Computed values

Task: estimate the MACE-MPA-0 (machine-learned potential) result for Co2NiSi6 (P-3m1).
Answer: volume 13 Å³ per atom

Task: estimate the MACE-MPA-0+D3(BJ) (machine-learned potential) result for an ultrathin sheet of In6TeSe2S3 (Cm) (2 layers).
Answer: cleavage energy 0.3 J/m²

Q: What does revPBE+D3(BJ) give for Ga3Al3As4P2 (P1)?
A: The hole mass (harmonic mean over directions) is 0.216 m_e.

Q: What does HSE06 hybrid DFT give for the (110) surface of chalcopyrite CuAlS2 (I-42d) (9.4 Å film)?
A: The ionization potential is 6.4 eV.

Task: estimate the DFT (PBE) result for the Bi_Si defect (site 1 of 3) in ordered Sn0.25Si0.25Ge0.5 (Pm) (1 in 6).
Answer: lattice constant a 7.349 Å, lattice constant b 4.246 Å, lattice constant c 10.33 Å, mean distance from the doped site to its 4 nearest neighbours 2.771 Å and change in volume per atom 4.652 %

Task: estimate the optB88-vdW result for a (0001) film of CoNi2 (about 12 Å thick ({111} on the underlying cubic axes)).
Answer: work function 4.9 eV

Task: estimate the DFT (PBE) result for the (010) surface of WCrGe2Si2 (Amm2) (6.9 Å film) (remark: doubtful).
Answer: density of states within about 0.2 eV of the Fermi level 0.859 states/eV per atom

Q: What does MACE-MPA-0 (machine-learned potential) give for the V_As^{×} defect in GaBAsSb (R3m) (28-atom cell, from the pure elements)?
A: The formation energy is 1.7 eV.

Task: estimate the DFT (PBEsol) result for Mg8Te3SSe4 (R-3m).
Answer: density 4.374 g/cm³, mean distance to the nearest neighbour 2.769 Å, lattice constant a 7.920 Å, lattice constant c 19.40 Å, mean distance from S to its 6 nearest neighbours 2.763 Å and mean distance from Te to its 6 nearest neighbours 2.864 Å

Task: estimate the rev-vdW-DF2 result for the H_i^{×} defect in boron nitride (BN) (Fmm2) (24-atom cell) (remark: doubtful: the moment doesn't fit the electron count, so bands are partly filled on this k-mesh).
Answer: net spin moment of the cell 0.594 μB and largest spin moment on one atom 0.046 μB

Q: What does DFT (PBEsol) give for Na3LiS4 (P-6m2) (remark: without LO-TO splitting)?
A: The highest zone-center phonon frequency is 467 cm⁻¹.

Q: What does MACE-MPA-0 (machine-learned potential) give for the (10-10) facet of wurtzite zinc telluride (7.4 Å film)?
A: The surface energy is 0.2 J/m².
Experiment gives ZnTe (F-43m) a surface energy of 0.56 J/m² ((110) face, fracture energy, fracture experiments).

Task: estimate the DFT (PBE) result for the (110) facet of cubic indium(III) nitride (7.1 Å film).
Answer: surface energy 1.3 J/m²

Task: estimate the r2SCAN+D3(BJ) result for an ultrathin sheet of InSbSeTe2 (R3m) (3 layers) (remark: doubtful).
Answer: ionization potential 5.3 eV

Task: estimate the DFT (PBE) result for the (110) facet of MnCoPtNi (Pmm2) (4.3 Å film).
Answer: net magnetic moment 1.7 μB per atom

Task: estimate the DFT (PBEsol) result for the (100) facet of Cu2Sb-type manganese aluminum germanide (P4/nmm) (3.9 Å film).
Answer: work function 4.5 eV